Relaxed structures from a DFT study of Ni at the Σ19 (331)[1-10] symmetric tilt grain boundary in fcc Cu

They can include metastable forms and reference structures, such as a clean host or a free molecule. Learned potentials proposed many of the starting structures, and made any amorphous part.

A periodic cell (Cu223Ni), relaxed in r2SCAN with the first 40 atoms held:
224
Lattice="10.1135 0 0 5.0567 11.0209 0 0 0 23.4153" pbc="T T T"
Cu 6.321 10.588 0.041
Cu 8.849 10.588 0.041
Cu 11.377 10.588 0.041
Cu 13.906 10.588 0.041
Cu 3.793 7.366 0.924
Cu 6.321 7.366 0.924
Cu 8.849 7.366 0.924
Cu 11.377 7.366 0.924
Cu 2.528 1.456 1.102
Cu 5.057 1.456 1.102
Cu 7.585 1.456 1.102
Cu 10.113 1.456 1.102
Cu 3.793 3.481 1.735
Cu 6.321 3.481 1.735
Cu 8.849 3.481 1.735
Cu 11.377 3.481 1.735
Cu 5.057 9.271 1.764
Cu 7.585 9.271 1.764
Cu 10.113 9.271 1.764
Cu 12.641 9.271 1.764
Cu 2.528 3.761 21.651
Cu 5.057 3.761 21.651
Cu 7.585 3.761 21.651
Cu 10.113 3.761 21.651
Cu 6.321 8.992 21.681
Cu 8.849 8.992 21.681
Cu 11.377 8.992 21.681
Cu 13.906 8.992 21.681
Cu 5.057 6.966 22.313
Cu 7.585 6.966 22.313
Cu 10.113 6.966 22.313
Cu 12.641 6.966 22.313
Cu 1.264 1.856 22.492
Cu 3.793 1.856 22.492
Cu 6.321 1.856 22.492
Cu 8.849 1.856 22.492
Cu 3.793 5.078 23.374
Cu 6.321 5.078 23.374
Cu 8.849 5.078 23.374
Cu 11.377 5.078 23.374
Cu 5.056 5.629 2.312
Cu 7.585 5.629 2.311
Cu 10.113 5.629 2.312
Cu 12.641 5.629 2.312
Cu 1.262 0.13 2.718
Cu 3.791 0.129 2.719
Cu 6.319 0.129 2.718
Cu 8.848 0.129 2.718
Cu 3.79 7.697 3.34
Cu 6.319 7.697 3.34
Cu 8.848 7.698 3.34
Cu 11.376 7.697 3.34
Cu 2.527 2.154 3.486
Cu 5.056 2.154 3.484
Cu 7.584 2.154 3.484
Cu 10.112 2.154 3.486
Cu 3.791 4.243 4.116
Cu 6.32 4.243 4.116
Cu 8.848 4.243 4.116
Cu 11.377 4.244 4.121
Cu 5.055 9.691 4.285
Cu 7.583 9.691 4.285
Cu 10.112 9.692 4.285
Cu 12.64 9.691 4.285
Cu 5.055 6.256 4.92
Cu 7.584 6.256 4.919
Cu 10.113 6.255 4.922
Cu 12.64 6.255 4.922
Cu 1.263 0.687 5.149
Cu 3.791 0.688 5.148
Cu 6.32 0.688 5.148
Cu 8.848 0.688 5.149
Cu 2.526 2.75 5.857
Cu 5.055 2.748 5.855
Cu 7.584 2.748 5.855
Cu 10.112 2.75 5.857
Cu 3.789 8.259 5.856
Cu 6.319 8.259 5.855
Cu 8.849 8.259 5.856
Cu 11.376 8.26 5.855
Cu 3.791 4.81 6.56
Cu 6.319 4.809 6.56
Cu 8.847 4.809 6.56
Cu 11.375 4.812 6.574
Cu 5.054 10.263 6.79
Cu 7.583 10.263 6.79
Cu 10.111 10.265 6.79
Cu 12.639 10.265 6.79
Cu 5.053 6.826 7.422
Cu 7.586 6.826 7.422
Cu 10.119 6.822 7.428
Cu 12.633 6.822 7.428
Cu 1.262 1.255 7.596
Cu 3.788 1.257 7.595
Cu 6.318 1.256 7.595
Cu 8.848 1.257 7.595
Cu 5.052 3.345 8.223
Cu 7.585 3.345 8.224
Cu 2.52 3.351 8.227
Cu 10.117 3.351 8.227
Cu 6.319 8.82 8.368
Cu 8.849 8.821 8.368
Cu 11.376 8.823 8.367
Cu 13.903 8.82 8.368
Cu 3.778 5.369 8.986
Cu 6.319 5.369 8.986
Cu 8.859 5.368 8.985
Ni 11.375 5.365 8.988
Cu 5.053 10.888 9.4
Cu 7.582 10.888 9.4
Cu 10.11 10.888 9.4
Cu 12.638 10.888 9.4
Cu 5.05 7.245 9.937
Cu 7.583 7.245 9.937
Cu 10.115 7.24 9.929
Cu 12.631 7.24 9.929
Cu 1.26 2.018 9.977
Cu 3.787 2.019 9.976
Cu 6.316 2.019 9.975
Cu 8.846 2.02 9.976
Cu 5.051 4.048 10.602
Cu 7.582 4.048 10.602
Cu 2.52 4.052 10.598
Cu 10.113 4.052 10.598
Cu 6.314 9.144 10.785
Cu 8.845 9.143 10.785
Cu 11.37 9.142 10.785
Cu 13.896 9.142 10.785
Cu 11.371 5.933 11.645
Cu 1.265 0.414 11.747
Cu 3.792 0.417 11.747
Cu 6.322 0.414 11.747
Cu 8.851 0.416 11.747
Cu 3.785 5.936 11.663
Cu 6.314 5.935 11.662
Cu 8.843 5.936 11.664
Cu 3.792 3.645 12.625
Cu 6.322 3.648 12.627
Cu 8.85 3.645 12.625
Cu 11.378 3.649 12.624
Cu 5.054 9.551 12.809
Cu 7.583 9.551 12.809
Cu 10.111 9.551 12.81
Cu 12.639 9.551 12.81
Cu 3.791 7.528 13.443
Cu 6.319 7.528 13.443
Cu 8.847 7.528 13.443
Cu 11.376 7.523 13.436
Cu 2.528 1.742 13.465
Cu 5.058 1.74 13.466
Cu 7.585 1.74 13.466
Cu 10.115 1.742 13.465
Cu 2.527 5.381 14.017
Cu 5.055 5.38 14.018
Cu 7.585 5.38 14.018
Cu 10.113 5.381 14.017
Cu 6.321 10.883 14.422
Cu 8.849 10.883 14.421
Cu 11.377 10.882 14.422
Cu 13.906 10.883 14.421
Cu 3.792 3.312 15.043
Cu 6.321 3.312 15.043
Cu 8.849 3.312 15.043
Cu 11.377 3.313 15.042
Cu 5.057 8.857 15.191
Cu 7.586 8.857 15.191
Cu 10.114 8.856 15.19
Cu 12.642 8.856 15.19
Cu 3.792 6.767 15.823
Cu 6.321 6.767 15.822
Cu 8.849 6.767 15.823
Cu 11.377 6.767 15.822
Cu 2.528 1.319 15.988
Cu 5.056 1.319 15.989
Cu 7.584 1.319 15.989
Cu 10.113 1.319 15.988
Cu 2.528 4.753 16.624
Cu 5.056 4.753 16.624
Cu 7.585 4.753 16.624
Cu 10.113 4.753 16.624
Cu 6.32 10.323 16.853
Cu 8.849 10.324 16.853
Cu 11.377 10.324 16.853
Cu 13.905 10.324 16.853
Cu 1.264 2.75 17.558
Cu 3.792 2.75 17.559
Cu 6.32 2.75 17.559
Cu 8.849 2.75 17.56
Cu 5.056 8.261 17.561
Cu 7.584 8.261 17.561
Cu 10.113 8.262 17.56
Cu 12.641 8.261 17.56
Cu 3.792 6.199 18.267
Cu 6.32 6.198 18.266
Cu 8.849 6.199 18.267
Cu 11.377 6.199 18.266
Cu 2.527 0.747 18.495
Cu 5.055 0.747 18.496
Cu 7.584 0.747 18.496
Cu 10.112 0.747 18.495
Cu 2.528 4.182 19.13
Cu 5.056 4.182 19.13
Cu 7.585 4.182 19.13
Cu 10.113 4.182 19.13
Cu 6.32 9.755 19.299
Cu 8.848 9.755 19.299
Cu 11.376 9.755 19.299
Cu 13.905 9.755 19.299
Cu 5.055 7.665 19.931
Cu 7.583 7.665 19.93
Cu 10.111 7.665 19.93
Cu 12.64 7.665 19.93
Cu 1.263 2.189 20.075
Cu 3.792 2.189 20.076
Cu 6.32 2.189 20.076
Cu 8.849 2.189 20.076
Cu 3.792 5.64 20.697
Cu 6.32 5.64 20.697
Cu 8.848 5.64 20.697
Cu 11.377 5.64 20.697
Cu 2.528 0.12 21.102
Cu 5.056 0.12 21.102
Cu 7.585 0.119 21.102
Cu 10.113 0.12 21.101

A periodic cell (Cu223Ni), relaxed in r2SCAN with the first 40 atoms held:
224
Lattice="10.1135 0 0 5.0567 11.0209 0 0 0 23.4153" pbc="T T T"
Cu 6.321 10.588 0.041
Cu 8.849 10.588 0.041
Cu 11.377 10.588 0.041
Cu 13.906 10.588 0.041
Cu 3.793 7.366 0.924
Cu 6.321 7.366 0.924
Cu 8.849 7.366 0.924
Cu 11.377 7.366 0.924
Cu 2.528 1.456 1.102
Cu 5.057 1.456 1.102
Cu 7.585 1.456 1.102
Cu 10.113 1.456 1.102
Cu 3.793 3.481 1.735
Cu 6.321 3.481 1.735
Cu 8.849 3.481 1.735
Cu 11.377 3.481 1.735
Cu 5.057 9.271 1.764
Cu 7.585 9.271 1.764
Cu 10.113 9.271 1.764
Cu 12.641 9.271 1.764
Cu 2.528 3.761 21.651
Cu 5.057 3.761 21.651
Cu 7.585 3.761 21.651
Cu 10.113 3.761 21.651
Cu 6.321 8.992 21.681
Cu 8.849 8.992 21.681
Cu 11.377 8.992 21.681
Cu 13.906 8.992 21.681
Cu 5.057 6.966 22.313
Cu 7.585 6.966 22.313
Cu 10.113 6.966 22.313
Cu 12.641 6.966 22.313
Cu 1.264 1.856 22.492
Cu 3.793 1.856 22.492
Cu 6.321 1.856 22.492
Cu 8.849 1.856 22.492
Cu 3.793 5.078 23.374
Cu 6.321 5.078 23.374
Cu 8.849 5.078 23.374
Cu 11.377 5.078 23.374
Cu 5.056 5.629 2.313
Cu 7.585 5.629 2.312
Cu 10.113 5.629 2.313
Cu 12.641 5.629 2.312
Cu 1.262 0.129 2.718
Cu 3.791 0.129 2.717
Cu 6.32 0.129 2.717
Cu 8.848 0.129 2.718
Cu 3.79 7.696 3.34
Cu 6.319 7.696 3.341
Cu 8.848 7.697 3.341
Cu 11.375 7.697 3.341
Cu 2.527 2.155 3.484
Cu 5.056 2.154 3.484
Cu 7.584 2.155 3.484
Cu 10.112 2.156 3.488
Cu 3.791 4.244 4.116
Cu 6.32 4.244 4.116
Cu 8.848 4.243 4.118
Cu 11.377 4.243 4.118
Cu 5.055 9.69 4.285
Cu 7.582 9.691 4.285
Cu 10.112 9.692 4.284
Cu 12.64 9.691 4.285
Cu 5.055 6.255 4.921
Cu 7.586 6.254 4.924
Cu 10.112 6.254 4.924
Cu 12.639 6.253 4.924
Cu 1.262 0.689 5.146
Cu 3.791 0.688 5.146
Cu 6.32 0.688 5.147
Cu 8.849 0.69 5.146
Cu 2.527 2.749 5.853
Cu 5.055 2.748 5.854
Cu 7.583 2.749 5.853
Cu 10.112 2.751 5.865
Cu 3.79 8.259 5.856
Cu 6.319 8.259 5.855
Cu 8.848 8.261 5.855
Cu 11.376 8.261 5.855
Cu 3.789 4.807 6.562
Cu 6.32 4.807 6.562
Cu 8.853 4.802 6.569
Cu 11.369 4.801 6.569
Cu 5.054 10.266 6.789
Cu 7.581 10.268 6.79
Cu 10.111 10.267 6.789
Cu 12.642 10.268 6.79
Cu 5.055 6.824 7.424
Cu 7.585 6.825 7.424
Cu 10.111 6.827 7.423
Cu 12.638 6.824 7.424
Cu 1.254 1.268 7.587
Cu 3.787 1.258 7.591
Cu 6.321 1.258 7.591
Cu 8.855 1.268 7.587
Cu 2.513 3.344 8.223
Cu 5.054 3.343 8.224
Cu 7.595 3.344 8.223
Ni 10.111 3.351 8.227
Cu 6.319 8.82 8.366
Cu 8.848 8.822 8.367
Cu 11.376 8.822 8.366
Cu 13.904 8.82 8.366
Cu 3.788 5.365 8.991
Cu 6.32 5.365 8.991
Cu 8.853 5.359 8.989
Cu 11.368 5.359 8.988
Cu 5.053 10.886 9.391
Cu 7.581 10.889 9.394
Cu 10.11 10.89 9.395
Cu 12.639 10.889 9.394
Cu 5.052 7.247 9.94
Cu 7.582 7.246 9.937
Cu 10.109 7.246 9.937
Cu 12.636 7.246 9.937
Cu 1.252 2.018 9.954
Cu 3.785 2.016 9.97
Cu 6.32 2.016 9.971
Cu 8.853 2.018 9.954
Cu 2.523 4.038 10.606
Cu 5.052 4.038 10.606
Cu 7.581 4.037 10.606
Cu 10.109 4.032 10.598
Cu 8.843 9.149 10.783
Cu 11.37 9.149 10.783
Cu 6.314 9.152 10.782
Cu 13.898 9.152 10.782
Cu 1.267 0.425 11.741
Cu 3.793 0.42 11.746
Cu 6.322 0.42 11.746
Cu 8.848 0.425 11.741
Cu 3.785 5.932 11.662
Cu 6.316 5.931 11.662
Cu 8.844 5.93 11.661
Cu 11.369 5.93 11.661
Cu 3.792 3.65 12.633
Cu 6.322 3.65 12.633
Cu 8.852 3.651 12.633
Cu 11.376 3.651 12.633
Cu 5.054 9.559 12.806
Cu 7.582 9.555 12.808
Cu 10.111 9.556 12.808
Cu 12.64 9.555 12.808
Cu 3.792 7.531 13.438
Cu 6.318 7.531 13.438
Cu 8.848 7.529 13.438
Cu 11.376 7.53 13.438
Cu 2.528 1.743 13.466
Cu 5.057 1.742 13.468
Cu 7.586 1.743 13.466
Cu 10.114 1.741 13.469
Cu 2.528 5.384 14.021
Cu 5.056 5.384 14.021
Cu 7.584 5.384 14.021
Cu 10.112 5.383 14.021
Cu 6.321 10.884 14.422
Cu 8.848 10.884 14.421
Cu 11.378 10.884 14.421
Cu 13.905 10.884 14.422
Cu 3.793 3.312 15.046
Cu 6.321 3.312 15.046
Cu 8.849 3.312 15.047
Cu 11.378 3.312 15.047
Cu 5.057 8.859 15.189
Cu 7.586 8.858 15.19
Cu 10.114 8.858 15.189
Cu 12.642 8.858 15.19
Cu 3.793 6.77 15.822
Cu 6.321 6.77 15.822
Cu 8.849 6.769 15.822
Cu 11.378 6.769 15.822
Cu 2.528 1.319 15.99
Cu 5.056 1.319 15.99
Cu 7.584 1.319 15.99
Cu 10.113 1.319 15.991
Cu 2.529 4.755 16.625
Cu 5.057 4.755 16.625
Cu 7.585 4.755 16.625
Cu 10.113 4.755 16.624
Cu 6.321 10.324 16.854
Cu 8.849 10.324 16.853
Cu 11.377 10.324 16.853
Cu 13.905 10.324 16.854
Cu 1.264 2.751 17.56
Cu 3.792 2.751 17.56
Cu 6.32 2.751 17.56
Cu 8.849 2.751 17.56
Cu 5.056 8.262 17.56
Cu 7.585 8.262 17.56
Cu 10.113 8.261 17.56
Cu 12.641 8.262 17.56
Cu 3.792 6.2 18.267
Cu 6.32 6.2 18.267
Cu 8.849 6.2 18.267
Cu 11.377 6.2 18.267
Cu 2.527 0.748 18.495
Cu 5.056 0.747 18.496
Cu 7.584 0.747 18.495
Cu 10.112 0.747 18.497
Cu 2.528 4.183 19.13
Cu 5.056 4.183 19.13
Cu 7.584 4.183 19.13
Cu 10.113 4.183 19.13
Cu 6.32 9.755 19.299
Cu 8.848 9.755 19.298
Cu 11.376 9.755 19.299
Cu 13.905 9.755 19.299
Cu 5.055 7.665 19.93
Cu 7.583 7.665 19.93
Cu 10.111 7.665 19.93
Cu 12.64 7.666 19.93
Cu 1.264 2.189 20.076
Cu 3.792 2.189 20.076
Cu 6.32 2.189 20.076
Cu 8.848 2.189 20.076
Cu 3.792 5.64 20.697
Cu 6.32 5.64 20.697
Cu 8.848 5.64 20.697
Cu 11.377 5.64 20.697
Cu 2.528 0.12 21.102
Cu 5.056 0.119 21.101
Cu 7.584 0.12 21.102
Cu 10.113 0.12 21.102

A periodic cell (Cu223Ni), relaxed in r2SCAN with the first 40 atoms held:
224
Lattice="10.1135 0 0 5.0567 11.0209 0 0 0 23.4153" pbc="T T T"
Cu 6.321 10.588 0.041
Cu 8.849 10.588 0.041
Cu 11.377 10.588 0.041
Cu 13.906 10.588 0.041
Cu 3.793 7.366 0.924
Cu 6.321 7.366 0.924
Cu 8.849 7.366 0.924
Cu 11.377 7.366 0.924
Cu 2.528 1.456 1.102
Cu 5.057 1.456 1.102
Cu 7.585 1.456 1.102
Cu 10.113 1.456 1.102
Cu 3.793 3.481 1.735
Cu 6.321 3.481 1.735
Cu 8.849 3.481 1.735
Cu 11.377 3.481 1.735
Cu 5.057 9.271 1.764
Cu 7.585 9.271 1.764
Cu 10.113 9.271 1.764
Cu 12.641 9.271 1.764
Cu 2.528 3.761 21.651
Cu 5.057 3.761 21.651
Cu 7.585 3.761 21.651
Cu 10.113 3.761 21.651
Cu 6.321 8.992 21.681
Cu 8.849 8.992 21.681
Cu 11.377 8.992 21.681
Cu 13.906 8.992 21.681
Cu 5.057 6.966 22.313
Cu 7.585 6.966 22.313
Cu 10.113 6.966 22.313
Cu 12.641 6.966 22.313
Cu 1.264 1.856 22.492
Cu 3.793 1.856 22.492
Cu 6.321 1.856 22.492
Cu 8.849 1.856 22.492
Cu 3.793 5.078 23.374
Cu 6.321 5.078 23.374
Cu 8.849 5.078 23.374
Cu 11.377 5.078 23.374
Cu 5.056 5.629 2.312
Cu 7.585 5.629 2.312
Cu 10.112 5.629 2.312
Cu 12.641 5.629 2.312
Cu 1.263 0.129 2.718
Cu 3.791 0.129 2.718
Cu 6.319 0.129 2.719
Cu 8.847 0.129 2.718
Cu 3.79 7.697 3.34
Cu 6.319 7.697 3.339
Cu 8.848 7.698 3.34
Cu 11.375 7.699 3.341
Cu 2.527 2.154 3.485
Cu 5.056 2.155 3.485
Cu 7.584 2.155 3.485
Cu 10.112 2.154 3.485
Cu 3.791 4.244 4.117
Cu 6.32 4.246 4.117
Cu 8.849 4.244 4.117
Cu 11.376 4.245 4.117
Cu 5.054 9.691 4.284
Cu 7.583 9.691 4.284
Cu 10.112 9.691 4.286
Cu 12.64 9.69 4.286
Cu 5.055 6.257 4.921
Cu 7.585 6.257 4.921
Cu 10.113 6.259 4.923
Cu 12.64 6.258 4.923
Cu 1.263 0.687 5.148
Cu 3.793 0.686 5.149
Cu 6.32 0.686 5.149
Cu 8.846 0.685 5.149
Cu 2.526 2.75 5.854
Cu 5.055 2.751 5.854
Cu 7.584 2.751 5.854
Cu 10.112 2.75 5.854
Cu 3.79 8.26 5.854
Cu 6.319 8.259 5.855
Cu 8.848 8.26 5.854
Cu 11.376 8.265 5.862
Cu 3.788 4.815 6.564
Cu 6.319 4.813 6.562
Cu 8.849 4.815 6.564
Cu 11.375 4.812 6.564
Cu 5.052 10.261 6.788
Cu 7.585 10.261 6.789
Cu 10.118 10.258 6.796
Cu 12.632 10.258 6.796
Cu 5.053 6.83 7.425
Cu 7.585 6.83 7.425
Cu 10.118 6.838 7.429
Cu 12.634 6.838 7.429
Cu 1.261 1.252 7.591
Cu 3.79 1.255 7.589
Cu 6.318 1.258 7.588
Cu 8.845 1.255 7.588
Cu 2.525 3.343 8.224
Cu 5.053 3.345 8.223
Cu 7.583 3.345 8.223
Cu 10.111 3.343 8.224
Cu 6.32 8.822 8.367
Cu 8.861 8.822 8.366
Ni 11.376 8.816 8.364
Cu 13.892 8.822 8.367
Cu 3.787 5.371 8.993
Cu 6.318 5.371 8.992
Cu 8.849 5.371 8.993
Cu 11.375 5.368 8.993
Cu 5.051 10.887 9.395
Cu 7.583 10.887 9.395
Cu 10.115 10.875 9.379
Cu 12.631 10.875 9.378
Cu 5.051 7.253 9.939
Cu 7.582 7.253 9.939
Cu 10.115 7.261 9.929
Cu 12.631 7.261 9.929
Cu 1.259 2.011 9.971
Cu 3.791 2.009 9.969
Cu 6.316 2.01 9.967
Cu 8.841 2.009 9.968
Cu 2.525 4.034 10.605
Cu 5.052 4.037 10.604
Cu 7.581 4.037 10.604
Cu 10.109 4.035 10.605
Cu 6.313 9.153 10.783
Cu 8.841 9.153 10.783
Cu 11.37 9.161 10.767
Cu 13.899 9.153 10.783
Cu 3.794 0.418 11.749
Cu 6.322 0.418 11.746
Cu 8.85 0.418 11.749
Cu 3.782 5.935 11.655
Cu 6.314 5.934 11.66
Cu 8.846 5.935 11.655
Cu 11.371 5.934 11.655
Cu 1.265 0.418 11.75
Cu 3.794 3.654 12.634
Cu 6.322 3.653 12.633
Cu 8.85 3.653 12.634
Cu 11.378 3.652 12.634
Cu 10.114 9.548 12.805
Cu 12.636 9.548 12.805
Cu 5.053 9.55 12.808
Cu 7.584 9.55 12.808
Cu 3.791 7.526 13.439
Cu 6.319 7.527 13.442
Cu 8.848 7.526 13.439
Cu 11.376 7.524 13.443
Cu 2.529 1.744 13.467
Cu 5.058 1.744 13.466
Cu 7.585 1.744 13.466
Cu 10.114 1.744 13.467
Cu 2.527 5.383 14.022
Cu 5.056 5.383 14.022
Cu 7.585 5.383 14.022
Cu 10.113 5.383 14.022
Cu 6.321 10.882 14.42
Cu 8.85 10.883 14.419
Cu 11.377 10.882 14.419
Cu 13.905 10.883 14.419
Cu 3.793 3.312 15.047
Cu 6.321 3.312 15.047
Cu 8.849 3.312 15.047
Cu 11.378 3.312 15.047
Cu 5.057 8.857 15.19
Cu 7.586 8.857 15.19
Cu 10.114 8.857 15.19
Cu 12.643 8.857 15.19
Cu 3.793 6.769 15.823
Cu 6.321 6.769 15.824
Cu 8.849 6.769 15.823
Cu 11.378 6.769 15.825
Cu 2.528 1.318 15.988
Cu 5.056 1.318 15.988
Cu 7.585 1.318 15.988
Cu 10.113 1.318 15.988
Cu 2.529 4.755 16.626
Cu 5.057 4.754 16.626
Cu 7.585 4.754 16.626
Cu 10.113 4.755 16.626
Cu 6.321 10.323 16.853
Cu 8.848 10.323 16.852
Cu 11.377 10.323 16.851
Cu 13.906 10.323 16.852
Cu 1.264 2.75 17.56
Cu 3.792 2.75 17.559
Cu 6.32 2.749 17.56
Cu 8.848 2.75 17.56
Cu 5.057 8.262 17.561
Cu 7.585 8.262 17.561
Cu 10.113 8.262 17.561
Cu 12.642 8.262 17.561
Cu 3.792 6.2 18.267
Cu 6.32 6.2 18.267
Cu 8.849 6.2 18.267
Cu 11.377 6.2 18.268
Cu 2.527 0.747 18.495
Cu 5.056 0.747 18.495
Cu 7.584 0.747 18.495
Cu 10.112 0.747 18.495
Cu 2.528 4.182 19.13
Cu 5.056 4.182 19.13
Cu 7.584 4.182 19.13
Cu 10.113 4.182 19.13
Cu 6.32 9.755 19.299
Cu 8.848 9.755 19.299
Cu 11.377 9.755 19.298
Cu 13.905 9.755 19.299
Cu 5.055 7.665 19.931
Cu 7.583 7.665 19.93
Cu 10.112 7.665 19.931
Cu 12.64 7.666 19.931
Cu 1.264 2.189 20.076
Cu 3.792 2.189 20.075
Cu 6.32 2.188 20.075
Cu 8.848 2.189 20.075
Cu 3.792 5.64 20.697
Cu 6.32 5.64 20.697
Cu 8.848 5.64 20.697
Cu 11.377 5.64 20.697
Cu 2.528 0.12 21.102
Cu 5.056 0.119 21.102
Cu 7.585 0.119 21.102
Cu 10.113 0.12 21.102

A periodic cell (Cu223Ni), relaxed in r2SCAN with the first 40 atoms held:
224
Lattice="10.1135 0 0 5.0567 11.0209 0 0 0 23.4153" pbc="T T T"
Cu 6.321 10.588 0.041
Cu 8.849 10.588 0.041
Cu 11.377 10.588 0.041
Cu 13.906 10.588 0.041
Cu 3.793 7.366 0.924
Cu 6.321 7.366 0.924
Cu 8.849 7.366 0.924
Cu 11.377 7.366 0.924
Cu 2.528 1.456 1.102
Cu 5.057 1.456 1.102
Cu 7.585 1.456 1.102
Cu 10.113 1.456 1.102
Cu 3.793 3.481 1.735
Cu 6.321 3.481 1.735
Cu 8.849 3.481 1.735
Cu 11.377 3.481 1.735
Cu 5.057 9.271 1.764
Cu 7.585 9.271 1.764
Cu 10.113 9.271 1.764
Cu 12.641 9.271 1.764
Cu 2.528 3.761 21.651
Cu 5.057 3.761 21.651
Cu 7.585 3.761 21.651
Cu 10.113 3.761 21.651
Cu 6.321 8.992 21.681
Cu 8.849 8.992 21.681
Cu 11.377 8.992 21.681
Cu 13.906 8.992 21.681
Cu 5.057 6.966 22.313
Cu 7.585 6.966 22.313
Cu 10.113 6.966 22.313
Cu 12.641 6.966 22.313
Cu 1.264 1.856 22.492
Cu 3.793 1.856 22.492
Cu 6.321 1.856 22.492
Cu 8.849 1.856 22.492
Cu 3.793 5.078 23.374
Cu 6.321 5.078 23.374
Cu 8.849 5.078 23.374
Cu 11.377 5.078 23.374
Cu 5.056 5.63 2.312
Cu 7.584 5.63 2.313
Cu 10.113 5.629 2.313
Cu 12.641 5.63 2.312
Cu 1.263 0.13 2.719
Cu 3.791 0.13 2.718
Cu 6.319 0.13 2.718
Cu 8.848 0.13 2.718
Cu 3.791 7.699 3.34
Cu 6.318 7.699 3.341
Cu 8.847 7.698 3.34
Cu 11.375 7.698 3.34
Cu 2.527 2.155 3.486
Cu 5.056 2.155 3.485
Cu 7.584 2.155 3.486
Cu 10.112 2.155 3.487
Cu 3.792 4.244 4.117
Cu 6.32 4.245 4.117
Cu 8.848 4.244 4.118
Cu 11.376 4.244 4.118
Cu 5.055 9.694 4.285
Cu 7.583 9.693 4.285
Cu 10.112 9.693 4.284
Cu 12.64 9.693 4.285
Cu 5.055 6.257 4.922
Cu 7.584 6.258 4.921
Cu 10.112 6.258 4.922
Cu 12.64 6.258 4.921
Cu 3.792 0.69 5.148
Cu 6.32 0.689 5.148
Cu 1.263 0.69 5.151
Cu 8.848 0.69 5.15
Cu 2.526 2.751 5.857
Cu 5.055 2.75 5.855
Cu 7.584 2.751 5.857
Cu 10.112 2.751 5.861
Cu 3.791 8.262 5.856
Cu 6.319 8.262 5.856
Cu 8.847 8.263 5.855
Cu 11.376 8.263 5.855
Cu 3.79 4.811 6.563
Cu 6.319 4.811 6.562
Cu 8.847 4.812 6.563
Cu 11.376 4.812 6.563
Cu 5.054 10.267 6.792
Cu 7.583 10.267 6.791
Cu 10.111 10.267 6.79
Cu 12.64 10.267 6.791
Cu 5.055 6.829 7.426
Cu 7.585 6.83 7.425
Cu 10.112 6.833 7.425
Cu 12.639 6.83 7.426
Cu 1.261 1.259 7.6
Cu 3.789 1.258 7.595
Cu 6.319 1.258 7.595
Cu 8.848 1.259 7.6
Cu 2.524 3.346 8.228
Cu 5.054 3.346 8.226
Cu 7.585 3.345 8.228
Cu 10.112 3.351 8.234
Cu 6.32 8.824 8.37
Cu 8.849 8.825 8.37
Cu 11.376 8.825 8.37
Cu 13.904 8.824 8.37
Cu 3.787 5.371 8.991
Cu 6.321 5.371 8.991
Cu 8.853 5.372 8.993
Cu 11.369 5.372 8.993
Cu 5.053 10.894 9.402
Cu 7.579 10.9 9.401
Cu 10.11 10.899 9.399
Cu 12.641 10.899 9.4
Cu 5.053 7.249 9.943
Cu 7.582 7.25 9.944
Cu 10.109 7.25 9.949
Cu 12.636 7.25 9.944
Cu 1.248 2.034 9.991
Cu 3.784 2.024 9.979
Cu 6.32 2.023 9.979
Cu 8.857 2.033 9.989
Cu 2.513 4.05 10.604
Cu 5.052 4.047 10.604
Cu 7.592 4.048 10.603
Ni 10.108 4.056 10.595
Cu 6.314 9.153 10.784
Cu 8.842 9.158 10.782
Cu 11.371 9.158 10.782
Cu 13.899 9.153 10.784
Cu 3.784 5.932 11.665
Cu 6.316 5.931 11.665
Cu 8.848 5.92 11.661
Cu 11.365 5.92 11.661
Cu 1.267 0.418 11.75
Cu 3.795 0.42 11.752
Cu 6.321 0.42 11.752
Cu 8.849 0.418 11.75
Cu 3.79 3.64 12.624
Cu 6.325 3.64 12.625
Cu 8.861 3.628 12.61
Cu 11.367 3.628 12.61
Cu 7.584 9.549 12.809
Cu 10.111 9.548 12.809
Cu 12.639 9.55 12.809
Cu 5.055 9.55 12.81
Cu 3.791 7.524 13.442
Cu 6.32 7.524 13.442
Cu 8.847 7.522 13.436
Cu 11.378 7.522 13.436
Cu 2.529 1.738 13.473
Cu 5.058 1.74 13.471
Cu 7.586 1.738 13.474
Cu 10.114 1.732 13.473
Cu 2.526 5.372 14.012
Cu 5.056 5.375 14.016
Cu 7.587 5.372 14.011
Cu 10.113 5.373 14.014
Cu 6.322 10.877 14.424
Cu 8.85 10.879 14.423
Cu 11.377 10.879 14.424
Cu 13.905 10.877 14.425
Cu 3.793 3.31 15.043
Cu 6.321 3.311 15.043
Cu 8.848 3.311 15.038
Cu 11.379 3.311 15.038
Cu 5.058 8.851 15.191
Cu 7.587 8.853 15.191
Cu 10.114 8.851 15.188
Cu 12.642 8.853 15.191
Cu 3.793 6.762 15.821
Cu 6.322 6.762 15.821
Cu 8.85 6.761 15.817
Cu 11.378 6.761 15.817
Cu 2.528 1.317 15.991
Cu 5.056 1.317 15.99
Cu 7.585 1.316 15.991
Cu 10.113 1.317 15.989
Cu 2.529 4.75 16.623
Cu 7.586 4.75 16.624
Cu 10.114 4.749 16.622
Cu 5.057 4.75 16.625
Cu 6.32 10.32 16.854
Cu 8.849 10.32 16.853
Cu 11.377 10.32 16.853
Cu 13.906 10.32 16.855
Cu 1.264 2.748 17.559
Cu 3.792 2.748 17.56
Cu 6.321 2.748 17.56
Cu 8.849 2.748 17.559
Cu 5.056 8.258 17.561
Cu 7.585 8.257 17.559
Cu 10.113 8.258 17.558
Cu 12.641 8.257 17.559
Cu 3.792 6.196 18.266
Cu 6.321 6.196 18.266
Cu 8.849 6.196 18.265
Cu 11.377 6.196 18.265
Cu 2.527 0.745 18.496
Cu 5.056 0.745 18.496
Cu 7.584 0.745 18.496
Cu 10.113 0.746 18.496
Cu 2.528 4.181 19.13
Cu 5.057 4.18 19.131
Cu 7.585 4.181 19.13
Cu 10.113 4.181 19.129
Cu 6.32 9.753 19.299
Cu 8.848 9.752 19.298
Cu 11.377 9.752 19.298
Cu 13.905 9.753 19.299
Cu 5.055 7.664 19.93
Cu 7.583 7.664 19.93
Cu 10.112 7.664 19.929
Cu 12.64 7.664 19.93
Cu 1.264 2.188 20.076
Cu 3.792 2.188 20.075
Cu 6.32 2.187 20.076
Cu 8.849 2.188 20.076
Cu 3.792 5.639 20.697
Cu 6.32 5.639 20.697
Cu 8.849 5.64 20.696
Cu 11.377 5.64 20.696
Cu 2.528 0.119 21.102
Cu 5.056 0.119 21.101
Cu 7.584 0.119 21.102
Cu 10.113 0.119 21.101
